DFT results

Crystal & Case & Method & Remark & Change in the electron barrier on polarization switching (pointing away from the electrode minus toward it) [eV] \\
\hline
short-circuited metal-ferroelectric-metal capacitor with (001)-oriented Pca21 Hf$_{0.5}$Zr$_{0.5}$O$_{2}$ and TiN(110) electrodes & 8 cation planes thick, ordered alloy, rock-salt TiN strained to fit the film, abrupt single-domain model, polarization counted from cubic fluorite & LDA on r²SCAN+rVV10 geometries & the same calculation in r2SCAN+rVV10 missed its lab check; includes any change in the interface's bonding & 1.34 \\